First-principles data

| formula | space group | system | theory | remark | ΔHf [eV atom⁻¹] | experiment |
|---|---|---|---|---|---|---|
| CuGa₂NiZr₈ | P422 | - | PBEsol | - | -0.35 | - |
| Al₄CuNiPt₂ | Pmmm | - | r²SCAN+rVV10 | doubtful: it includes the strain energy of another functional's geometry | -0.74 | - |
| BrRhTe | P3m1 | - | PET-OMat-S+D3(BJ) (machine-learned potential) | - | -0.54 | - |
| La4Y4BiSb3 | I4mm | - | r2SCAN | - | -0.99 | - |
| Ge₂Si | Cmc2₁ | - | PBEsol | - | 0.03 | - |
| GeScTe₄ | Cmc2₁ | two-dimensional structure, 1L nanosheet | PET-OMAD-S (machine-learned potential) | doubtful: it includes the strain energy of another functional's geometry | -0.46 | - |
| Mn10FeCoNi8 | I4/m | - | PET-OMat-S (machine-learned potential) | - | -0.04 | - |
| AuCuMgY | F4̄3m | - | PBEsol | - | -0.48 | - |
| BaCu₂Mg | P6₃/mmc | - | PET-MAD-S 1.6 (machine-learned potential) | - | -0.04 | - |
| NiPt₂Rh₂₁ | Immm | - | PET-OMat-S (machine-learned potential) | - | 0.00 | - |
| H₄NiRb₂ | I4/mmm | - | r2SCAN | - | -0.24 | - |
| KNaNbO₆Ta | Pmmm | - | SevenNet-0 (machine-learned potential) | - | -2.57 | - |
| Au₈HfSc₅ | Cmmm | - | r2SCAN | - | -0.72 | - |
| AgZnTe2 | I-42d | - | HSE06 | doubtful: it includes the strain energy of another functional's geometry | -0.23 | - |
| Cd₃Ga | Cmcm | - | LDA | doubtful: it includes the strain energy of another functional's geometry | 0.08 | - |
| wolframite-type FeVO4 | P2/c | - | LDA | not the ground state; doubtful: it includes the strain energy of another functional's geometry | -2.10 | FeVO4 (P-1): formation enthalpy = -277.72 kcal/mol (298 K) |